Calculated properties

Task: estimate the rev-vdW-DF2 result for CF4 on clean Co(0001) (adsorbed without dissociation, 1.19/nm²) (remark: the same calculation in r2SCAN+rVV10 missed its lab check).
Answer: E_slab+ads − E_slab − E_ads,free -0.14 eV

Task: estimate the r²SCAN on r²SCAN+rVV10 geometries result for an Al atom (in C2H6Al; bonded to 2 C, and to 2 O of the surface) of reacted AlMe3 (split into C2H6Al (on O) and CH3 (on Si)) on dehydrated a-SiO2 surface carrying free OH groups (1.4 per nm²) alongside strained, exposed Si atoms (surface coverage 0.69 nm⁻²) (remark: one small patch, and a learned potential made the glass; the surface is metastable, as it has a lower form; other products may be lower).
Answer: Bader atomic charge q(Al) in the electronic ground state 2.37 e, q_Bader(Al) with the core hole (hole charge included) 2.58 e and extra electrons in the adsorbate's Bader volumes with the core hole relative to the ground state (overestimate of charge transfer) 0.26

Task: estimate the DFT-r2SCAN result for an O atom (bonded to 1 In, 1 Ga and 2 Zn; 2.87 Å from the defect) at an O vacancy (charge +2; the missing O was bonded to 1 In, 1 Ga and 2 Zn; nearest metals In at 2.3 Å, Zn at 2.4 Å, Zn at 2.5 Å, Ga at 2.8 Å and Zn at 3.4 Å) in reduced-density amorphous InGaZnO4 (ρ = 5.24 g cm⁻³) (remark: not checked against measurements; a learned potential made the glass; without the cell's charged background, about 0.2 eV higher per unit of positive charge; with the core hole its sign may differ).
Answer: ΔE_B(O 1s, initial state) with respect to the pristine-film O average 0.43 eV and defect-induced initial-state shift in the O 1s binding energy of the same atom 0.38 eV

Task: estimate the PBEsol + transition-state theory with r²SCAN vibrations result for Al2Ti (space group Cmmm) (0.2 at.% excess Ti, with the a axis shorter than b) (remark: the same calculation in r2SCAN missed its lab check on diffusion in compounds; a lower path may exist).
Answer: local Arrhenius slope at 300 °C, as an activation energy, of the net-transport (not tracer) diffusivity of Al in the b direction 2.95 eV, log₁₀(D_b / cm² s⁻¹) for net Al transport at 100 °C (non-tracer) -41.4, log₁₀(D_b / cm² s⁻¹) for net Al transport at 300 °C (non-tracer) -27.4 and log₁₀(D_b / cm² s⁻¹) for net Al transport at 400 °C (non-tracer) -23.6